We ran PET-OMAD-S (machine-learned potential) on monoclinic AlIn<sub>5</sub>P<sub>3</sub>As<sub>3</sub> (Pm, #6) and found that its shear modulus (Hill average) is 28.96 GPa, its Young's modulus (Hill average) is 75.04 GPa, its highest zone-centre vibration of the computed cell is 343.4 cm⁻¹, its energy of mixing from In2PAs and Al2PAs in the Pm structure is 9.101 meV/atom, its Poisson's ratio (Hill average) is 0.296 and its Vickers hardness (empirical estimate) is 4.373 GPa.

We ran MACE-MPA-0 (machine-learned potential) on orthorhombic Ta<sub>2</sub>W<sub>2</sub>CN<sub>3</sub> (Fmm2, #42) and found that its shear modulus (Hill average) is 132.4 GPa, its Young's modulus (Hill average) is 351.9 GPa, its highest zone-centre vibration of the computed cell is 487.0 cm⁻¹ and its energy of mixing from TaWN2 and TaWC2 in the Pmm2 structure is -15.90 meV/atom.

We ran WC on rhombohedral PbSnSSe (R3m, #160) and found that its shear modulus (Hill average) is 32.66 GPa, its Young's modulus (Hill average) is 82.56 GPa, its elastic constant C11 is 99.78 GPa, its elastic constant C12 is 29.28 GPa, its elastic constant C13 is 45.71 GPa and its elastic constant C33 is 84.02 GPa.

We ran MACE-MPA-0 (machine-learned potential) on triclinic NaLi<sub>7</sub>B<sub>4</sub>O<sub>10</sub> (P1, #1) and found that its shear modulus (Hill average) is 26.45 GPa, its Young's modulus (Hill average) is 67.37 GPa, its highest zone-centre vibration of the computed cell is 1339 cm⁻¹, its Poisson's ratio (Hill average) is 0.274, its longitudinal speed of sound in a polycrystal is 6.351 km/s and its transverse speed of sound in a polycrystal is 3.546 km/s.